Calculated properties

formula	space group	system	theory	remark	result
H–Os pair (neutral atoms, isolated)	-	lowest potential curve found, separated-atom asymptote set to zero	scalar-relativistic ωB97M-V	not checked against measurements	V(r = 0.07 Å) 8261.3 eV; V(r = 0.1 Å) 4704.1 eV; V(r = 0.125 Å) 3219.5 eV; V(r = 0.15 Å) 2304.0 eV; V(r = 0.2 Å) 1279.8 eV; V(r = 0.25 Å) 777.5 eV
wurtzite ZnO	P63mc	interstitial N, net spin 0 μB at charge +3 and 1 μB at charge +2	HSE	the same atoms are lower as another defect; one charge is never the lowest (negative U)	ΔQ (+3/+2) 4.52 amu^½ Å; max. atomic displacement, +3/+2 0.27 Å